{"formula": "gaseous Rh(CH3CH2O)Cl2", "xc": "PBE0-D3(BJ)//ωB97X-D3(BJ)", "ΔE(singlet → triplet) [kJ mol⁻¹]": 2.5}
{"formula": "cubic Y₂O₃", "case": "Al–N defect pair (Al(Y)–N(O)), charge state +3, at the Y site coordinated by 6 O at 2.25–2.33 Å", "xc": "r2SCAN meta-GGA", "remark": "such values missed their lab check, which had only other elements", "initial-state Y 3d core-level binding energy shift relative to the pristine crystal for an atom 3.0 Å from the defect center [eV]": 1.01, "initial-state Y 3d core-level binding energy shift relative to the pristine crystal for an atom 3.4 Å from the defect center [eV]": 0.95, "initial-state Y 3d core-level binding energy shift relative to the pristine crystal for an atom 3.6 Å from the defect center [eV]": 0.89, "yttrium 3d initial-state core-level shift (CLS) in binding energy with respect to the pristine crystal, for the one atom with the lower value among 2 inequivalent types 3.7 Å from the center of the defect [eV]": 0.82, "initial-state Y 3d core-level binding energy shift relative to the pristine crystal for an atom 3.7 Å from the defect center (higher value of 2 inequivalent site types at that distance) [eV]": 1.03, "initial-state Y 3d core-level binding energy shift relative to the pristine crystal for an atom 4.3 Å from the defect center [eV]": 0.80}
{"formula": "rock salt Zn0.67Mg0.33O with Se on 4.17% of the anion sites", "case": "σ = 0, single SQS configuration, Zn₃₂Mg₁₆O₄₆Se₂", "xc": "DFT-LDA", "remark": "not checked against measurements", "a lattice parameter [Å]": 4.253}
{"formula": "tetragonal ZrSiO₄", "sg": "I4₁/amd, No. 141", "case": "interstitial Ti", "xc": "DD-RSH-CAM", "remark": "a lower state may be missing; this method missed its lab check on levels", "emission FWHM at 300 K for hole capture in charge state +2 [eV]": 0.73}
{"formula": "hydrolysis of the Ge-Ge bond in Ge(GeH₃)(OH)F-GeH₃ (a cluster model of germanium) in aqueous solution", "case": "direct mechanism in pure water, no adduct, 3 extra explicit H2O, alternative to the lowest-energy path found", "xc": "ωB97M-V/SMD//B3LYP-D4", "remark": "this method missed its lab check; ωB97M-V's barriers for Ge and SiGe are far above those from measured etch rates", "effective activation Gibbs energy at 25 °C (maximum rise above the lowest preceding minimum, reactants included) [kJ mol⁻¹]": 144.4}
{"formula": "amorphous Si3N4 with 4.3 NH2 and 4.3 NH per nm²", "case": "band of the Si-N stretch of NH bonded to Hf and Si (one mode per cell) at the reacting site after the step N-H* + Hf(NMe2)4 → N-Hf(NMe2)3* + HNMe2, 1.2 nm² cell", "xc": "rev-vdW-DF2", "remark": "one small patch, and a learned potential made the glass; the product may have lower forms", "mean bond distance of the stretching bonds [Å]": 1.721}
{"formula": "aqueous conversion of [As(C2O4)(OH)2]⁻ (seesaw, singlet, ligand bound by 2 carboxyl O) to [As(C2O4)(OH)2]⁻ (trigonal pyramidal, singlet, ligand bound by 1 carboxyl O)", "case": "ligand, in any protonation state: oxalate", "xc": "ωB97M-V/SMD//B3LYP-D4 with no outer waters", "remark": "not checked against measurements", "standard-state Gibbs free energy change (25 °C) [kJ mol⁻¹]": 4.2}
{"formula": "ordered Hf₀.₅Zr₀.₅O₂", "sg": "Pc, No. 7", "case": "La–H defect pair (La(Hf)–Hᵢ), polar orthorhombic phase, Hf and Zr in alternate (001) planes, charge +1, spin 1/2, about C1 symmetry, nucleus: O with 1 O at 2.07 Å, 1 Hf at 2.09 Å, 1 Zr at 2.11 Å and 1 La at 2.31 Å, with the most spin", "xc": "HSE06 hybrid DFT", "remark": "a lower, rearranged state exists", "smallest-magnitude principal value of the ¹⁷O hyperfine tensor [MHz]": 24.7, "intermediate-magnitude principal value of the ¹⁷O hyperfine tensor [MHz]": 25.7, "largest-magnitude principal value of the ¹⁷O hyperfine tensor [MHz]": -231, "core-polarisation term of the isotropic ¹⁷O HFCC [MHz]": 73.5}
{"formula": "amorphous Ga-Zn-O with Ga:Zn = 2:1", "case": "O atom (bonded to 3 Ga; 3.57 Å from the defect) at interstitial H (charge -1; as a hydroxyl; nearest metals Ga at 2.3 Å, Zn at 2.4 Å, Ga at 2.5 Å, Ga at 2.5 Å and Zn at 2.7 Å)", "xc": "r2SCAN meta-GGA", "remark": "not checked against measurements; a learned potential made the glass; metals trap two of the electrons; includes a lasting rearrangement of the glass; without the cell's charged background, about 0.2 eV higher per unit of positive charge; with the core hole its sign may differ", "O 1s XPS binding energy shift (initial-state approximation) referenced to the mean of all O sites in the defect-free film [eV]": 0.86, "ΔEB(O 1s, initial state) with respect to the same site in the defect-free cell [eV]": 0.17}
{"formula": "ligand redistribution WH₃Br₂(g) + SiH₄(g) → WH₄Br(g) + SiH₃Br(g)", "xc": "CCSD(T)//ωB97X-D3(BJ)", "remark": "not checked against measurements; the saddle lies below the separated products; strong spin-orbit coupling is left out; its basis overbinds saddles with such heavy atoms, so the barrier is probably too low", "ΔH‡ (298 K, doublet path, vs. separated reactants) [kJ mol⁻¹]": 58.6}
{"formula": "BaF₂(111) surface", "case": "reaction BaH* + F* + H2(g) → BaH2* + HF(g) at a top Ba atom (originally bonded to 7 F), lateral cell area of 1.48 nm²", "xc": "HSE06-D3(BJ)//r2SCAN+rVV10", "remark": "not checked against measurements", "energy change on ligand uptake [eV]": 2.30}
{"formula": "the reaction Ir(MeCp)(cod)* + O* → Ir(cyclo[CCH2CH2CHCHCH2CH2CH])(MeCp)* + OH* on Ir(111) precovered with 7.4 O per nm²", "case": "1.61 nm² cell, cod: 1,5-cyclooctadiene", "xc": "rev-vdW-DF2", "remark": "this method missed its lab check on clean surfaces' barriers; it binds differently on the clean surface; the clean surface's cell may differ in width", "TS energy shift, covered minus clean surface, gas-referenced [eV]": 0.90}